hexagonal Zr (0001)/hexagonal AgCoO2 (0001) interface; r2SCAN+rVV10; smallest cross-interface atomic separation: 2.79 angstrom; interfacial dipole energy: 0.403 eV
cubic CdS (110)/orthorhombic Sr2Ta2O7 (010) interface, lattice match 2; r2SCAN+rVV10; work of separation: 0.418 J m⁻²; smallest cross-interface atomic separation: 2.28 angstrom; interfacial dipole energy: 0.502 eV
BaMg5Tl2 [No. 71]; r²SCAN; theoretical E_gap: 0.00 eV
film of tetragonal BaO2 (110) on tetragonal CuInSe2 (101); r2SCAN+rVV10 with HSE06 band edges; valence band offset E_v(BaO2) − E_v(CuInSe2): -0.558 eV; conduction band offset E_c(BaO2) − E_c(CuInSe2): 2.56 eV